Calculated properties

At the HSE06+D3(BJ)//r²SCAN+rVV10 level, Ir_2 on clean GaN(10-10) (unreacted on the surface) (remark: the same calculation in r2SCAN+rVV10 missed its lab check) shows an energy of the heaped or upright form less the flat-lying form of 2.02 eV.
At the rev-vdW-DF2 level, an ordered monolayer of the phosphonic acid C10H6F17O3P (R-PO(OH)2 → RPO3H* + H*, R = 1H,1H,2H,2H-perfluorodecyl, H* on a surface anion) on adsorbate-free monoclinic HfO2(001) surface (surface density 2.53 molecules per nm², 2 in each cell) (remark: protons moved, so the layer isn't quite the equation's product; includes a rearrangement of the surface) shows a tail gauche bond count of 0 per cell, an average number of bonds to the surface of 4 per molecule and a mean molecule–substrate oxygen–hafnium bond distance of 2.25 Å.